Simulation summary

crystal	symmetry	system	theory	theoretical bandgap energy [eV]
Sr$_{2}$CaO$_{2}$I$_{2}$	C2/m	-	DFT-r2SCAN	3.67
Y$_{2}$GeCl$_{2}$	R-3m	-	HSE06+D3(BJ)	0.53
CrZrN2	C2/m	spins up-up-down	DFT-HSE06	0.00
C2H12N12O4	C2/c	at 4 GPa	TASK	2.31
C$_{8}$H$_{5}$ClN$_{4}$	P-1	under biaxial strain of +1% in the (001) plane	HSE06+D3(BJ)	4.00
MnI$_{3}$	P6$_{3}$/mcm	-	r2SCAN+rVV10	0.00
Tl4C2SeS5	C2	-	DFT (LDA)	1.50
Nb$_{2}$MoO$_{8}$	Cmm2	under biaxial strain of +3% in the (001) plane	GW (G0W0 from PBEsol)	2.42
Cd3Zn5S6Te2	P3m1	-	HISS+SOC	1.24
ZrV3S5Te3	P3m1	on the lattice of ZrMo3S5Te3	rev-vdW-DF2	0.00
In$_{4}$PAsSb$_{2}$	Aem2	-	r2SCANh	0.49
Cu$_{2}$CaSiS$_{3}$Se	Cm	-	evGW0@r2SCAN	2.56
Ti2CuAl2	I4mm	-1% biaxial strain in the (001) plane	WC	0.00
ZnAl$_{2}$SnN$_{4}$	Pm	Pm-type order, 46% pairs of dissimilar atoms	DD-r2SCANH	2.68
W$_{5}$V$_{3}$	Cmmm	-	DFT-r2SCAN	0.00
Rb$_{3}$KCu$_{2}$Sb$_{2}$	Pm	uniaxially strained by -2.4% along [100]	DFT-HSE06	1.79